Simulation summary

orthorhombic MoIr$_{5}$ in Cmmm, #65, same cell size and shape as CrIr$_{5}$ | DFT-r2SCAN | N(E) within ~0.2 eV of E$_{F}$: 0.658 states/eV per atom
hexagonal Cu$_{3}$Sn in P6$_{3}$/mmc, #194, biaxially strained by +3% in the (11$\bar{2}$0) plane | DFT-HSE06 | lowest ω$_{opt}$(Γ) (< 0 if imaginary): 79.35 cm^-1
Hf2Si in I4/mcm | DFT (LDA) | V/N: 17.8 Å³/atom
monoclinic Cd$_{3}$Ga$_{3}$Sb$_{3}$SeS$_{2}$ in Cm, #8 | DFT-PBEsol (remark: doubtful: it relaxed to a cell whose proportions differ from the given one's by over 8%) | transverse elastic wave velocity in the polycrystal: 2.119 km/s | Θ$_{D}$ (elastic): 234.5 K